Si, carbon-bismuth pair (C(Si)–Bi(Si)), net spin 0 μB at charge +1 and 1 μB at charge 0
functional: HISS + one-dimensional multiphonon theory with HSE06 coupling
remark: from an extrapolated curve; near or past the s-wave limit, so it only shows fast capture; such values missed their lab check badly, and real capture can be far faster
direct NMP electron capture cross section, 300 K, charge state +1: 3.5e-13 cm²

ZnO, vacancy-silver pair (V(O)–Ag(Zn)), net spin 0 μB at charge +1 and 1 μB at charge 0
functional: HISS + one-dimensional multiphonon theory with HSE06 coupling
remark: one charge is never the lowest (negative U); other routes probably dominate; such values missed their lab check badly, and real capture can be far faster
hole capture cross section by direct multiphonon emission at 300 K for the defect in charge state 0: 2.1e-22 cm²